Calculated properties

Compound & Case & Theory & Remark & Thermochemical threshold at 0 K [eV] \\
\hline
the gas-phase dissociative electron attachment e⁻ + SbCl2(NMe2) → SbCl(NMe2)⁻ + Cl & - & PBE0-D3(BJ)//ωB97X-D3(BJ) & not checked against measurements & 2.02 \\
gas-phase dissociative ionization e⁻ + Si(tBu)F2 → SiF2 + tBu⁺ + 2 e⁻ & - & CCSD(T)//ωB97X-D3(BJ) & not checked against measurements & 8.22 \\
electron-impact ion-pair formation from gas-phase MnCl$_{3}$ giving MnCl$_{2}$⁺ and Cl⁻ & - & B2GP-PLYP-D3(BJ)//ωB97X-D3(BJ) & not checked against measurements; spin-contaminated & 8.94 \\
the gas-phase dissociative electron attachment e⁻ + HOF → OF + H⁻ & - & r²SCAN-D4//ωB97X-D3(BJ) & not checked against measurements & 3.30 \\
gas-phase reaction e + IrH(CO)$_{2}$ → CO⁺ + IrH(CO) + 2e & - & B2GP-PLYP-D3(BJ)//ωB97X-D3(BJ) & not checked against measurements & 16.18 \\
gas-phase reaction e + PtCl2(CO)2 → CO⁺ + PtCl2(CO) + 2e & - & B2GP-PLYP-D3(BJ)//ωB97X-D3(BJ) & not checked against measurements & 15.93 \\
gas-phase dissociative electron attachment e⁻ + SiF2(OtBu) → SiF(OtBu)⁻ + F & - & PBE0-D3(BJ)//ωB97X-D3(BJ) & not checked against measurements & 4.47 \\
gas-phase ion-pair formation e⁻ + EtCOOH → CH3CHC(O)OH⁺ + H⁻ + e⁻ & parent molecule: propionic acid & CCSD(T)//ωB97X-D3(BJ) & not checked against measurements & 11.78 \\
the gas-phase dissociative ionization e⁻ + Zr(CH2SiMe3)Cl3 → ZrCl3⁺ + CH2SiMe3 + 2 e⁻ & - & ωB97M-V//ωB97X-D3(BJ) & not checked against measurements & 11.05 \\
dipolar dissociation (DD) channel e⁻ + V(SH)$_{3}$ → [SH]⁻ + [V(SH)$_{2}$]⁺ + e⁻ (gas phase) & - & PBE0-D3(BJ)//ωB97X-D3(BJ) & not checked against measurements & 8.67 \\
gas-phase dissociative electron attachment e⁻ + Ge(vinyl)2 → Ge(vinyl) + C2H3⁻ & - & ωB97M-V//ωB97X-D3(BJ) & not checked against measurements & 2.52 \\
the gas-phase dissociative ionization e⁻ + YI3 → YI2 + I⁺ + 2 e⁻ & - & r²SCAN-D4//ωB97X-D3(BJ) & not checked against measurements; includes a large, rough spin-orbit shift & 14.31 \\
gas-phase dissociative ionization e⁻ + GeH3(NHMe) → GeH2(NHMe) + H⁺ + 2 e⁻ & - & PBE0-D3(BJ)//ωB97X-D3(BJ) & not checked against measurements & 16.88 \\
gas-phase dissociative electron attachment e⁻ + Al(iPr) → Al + iPr⁻ & - & CCSD(T)//ωB97X-D3(BJ) & not checked against measurements & 2.82 \\
reaction ReO$_{2}$F(g) + e⁻ → ReO$_{2}$⁻(g) + F(g) & - & PBE0-D3(BJ)//ωB97X-D3(BJ) & not checked against measurements & 3.48 \\
Br-atom loss on electron ionization of gaseous CClBr (products: CCl⁺ + Br + 2 e⁻) & - & B2GP-PLYP-D3(BJ)//ωB97X-D3(BJ) & this method's mean absolute error is over its lab check's limit & 11.43 \\